Task: estimate the r2SCAN meta-GGA result for amorphous Ta50Zr33Hf17 oxide (remark: a learned potential made the glass).
Answer: εs 19.3

Q: What does r2SCAN meta-GGA give for amorphous Si69Zr16Al15 oxide (remark: a learned potential made the glass)?
A: The εs is 5.92.

Q: What does r2SCAN+rVV10 give for glassy zirconium tantalum oxide (Zr0.71Ta0.29O2.145) (remark: a learned potential made the glass)?
A: The mass density is 6.240 g/cc, the Young modulus is 117 GPa, the average cation coordination number is 6.28, the mean nearest-neighbour bond distance is 2.091 Å and the formation energy per atom is -3.45 eV per atom.

Task: estimate the r2SCAN meta-GGA result for amorphous Si58Y42 oxide (remark: a learned potential made the glass).
Answer: formation energy per atom -3.282 eV per atom

Task: estimate the r2SCAN+rVV10 result for glassy Si-C-H-O (35 at.% C, 17 at.% H and 10 at.% O, balance Si, mass density 1.880 g cm⁻³) (remark: a learned potential made the glass).
Answer: Young modulus 97.6 GPa, mean nearest-neighbour bond distance 1.861 Å, formation energy per atom -0.282 eV per atom and P -3.6 GPa

Q: What does r2SCAN+rVV10 give for amorphous La33Ta29Ti20Ge18 oxide (remark: a learned potential made the glass)?
A: The mass density is 6.130 g/cc, the Young modulus is 80.8 GPa, the average cation coordination number is 6.00, the mean nearest-neighbour bond distance is 2.161 Å and the formation energy per atom is -3.13 eV per atom.

Task: estimate the r2SCAN+rVV10 result for glassy Te-Sb-Si-Se (22 at.% Sb, 8 at.% Si and 7 at.% Se, balance Te) (remark: a learned potential made the glass).
Answer: mass density 5.394 g/cc, Young modulus 17.7 GPa, average CN 2.57, mean nearest-neighbour bond distance 2.766 Å and formation energy per atom -0.00767 eV per atom

Task: estimate the r2SCAN meta-GGA result for glassy aluminum scandium silicon oxide (Al0.48Sc0.29Si0.23O1.615) (remark: a learned potential made the glass).
Answer: formation energy per atom -3.232 eV per atom